Calculated properties

When a sheet of ZrSeHI (two layers, parallel, Se over H) is calculated with HSEsol (remark: doubtful), the EA is 2.4 eV.
When a 2D slab of Sb2SSe2 (two layers, parallel, Se over S) is calculated with MGGAC, the EA is 4.7 eV.
When a 2D slab of Te2Se is calculated with HSE12s (remark: doubtful), the EA is 4.8 eV.
When a 2D slab of Po2Bi2S (two layers, parallel, Po over Po) is calculated with MS0, the EA is 4.4 eV.
When a 2D slab of Sc2Se3 (two layers, turned 180°, Se over a deeper Se) is calculated with mTASK, the EA is 4.3 eV.
We ran HSE06@PBE on a 2D slab of CdBr2 (two layers, turned 180°, Br over Br) and found that its EA is 3.7 eV.
We ran r²SCAN+D4 on a 2D slab of GaSe (two layers, turned 180°, Se over Se) and found that its EA is 3.7 eV.
We ran HSEsol on a sheet of PbZnSe2 (remark: doubtful) and found that its EA is 2.4 eV.
When a sheet of LaFI2 (two layers, parallel, I over I) is calculated with r²SCAN, the EA is 3.7 eV.
When a 2D slab of SrH2S2 (two layers, turned 180°, H over H) is calculated with HSE06+D3, the EA is 1.2 eV.
When a 2D slab of PbZnSeTe (two layers, parallel, Se over Zn) is calculated with DFT-LDA (remark: doubtful), the EA is 4.8 eV.
We ran rVV10 on a 2D slab of SnAt2 (two layers, parallel, At over Sn) and found that its EA is 4.2 eV.